{"compound": "α-cristobalite SiO2(101) surface with a single-silanol density of 4.9 nm⁻²", "system": "reaction O-SiHCl2* + O3 → O-SiCl2(OOOH)* (oxidant's insertion; following O-H* + SiHCl3 → O-SiHCl2* + HCl; the grafted Si is bonded to one O of the surface), 1.63 nm² supercell", "method": "transition-state theory on ωB97M-V//r2SCAN+rVV10", "remark": "not checked against measurements; one determinant describes ozone poorly", "log10 of the rate of crossing the barrier in s⁻¹ (from the gas at 1 Torr, per free site, 100 °C)": -5.2, "log10 of the rate of crossing the barrier in s⁻¹ (from the gas at 1 Torr, per free site, 200 °C)": -3.6, "log10 of the rate of crossing the barrier in s⁻¹ (from the gas at 1 Torr, per free site, 300 °C)": -2.6, "log10 of the rate of crossing the barrier in s⁻¹ (from the gas at 1 Torr, per free site, 400 °C)": -1.8, "log10 of the rate constant of crossing the barrier in s⁻¹ (from the adsorbed state, 100 °C)": 1.9, "log10 of the rate constant of crossing the barrier in s⁻¹ (from the adsorbed state, 200 °C)": 4.0}
{"compound": "I-terminated Si(100)-(2×1) (one I per dimer atom)", "system": "etch step (*Si)2(*SiI)SiI + H2O(g) → (*Si)2SiI(OH) + *SiHI (H2O breaking the Si-Si dimer bond), cell area 1.18 nm²", "method": "transition-state theory on r2SCAN+rVV10", "remark": "this method missed its lab check on barriers; a higher saddle may lie on the way; a lower path may exist; includes the strain of a crowded layer", "log10 of the rate of crossing the barrier in s⁻¹ (from the gas at 1 Torr, per free site, 25 °C)": -32.7, "log10 of the rate of crossing the barrier in s⁻¹ (from the gas at 1 Torr, per free site, 250 °C)": -17.7, "log10 of the rate of crossing the barrier in s⁻¹ (from the gas at 1 Torr, per free site, 600 °C)": -9.5, "log10 of the rate constant of crossing the barrier in s⁻¹ (from the adsorbed state, 25 °C)": -27.0, "log10 of the rate constant of crossing the barrier in s⁻¹ (from the adsorbed state, 250 °C)": -11.0}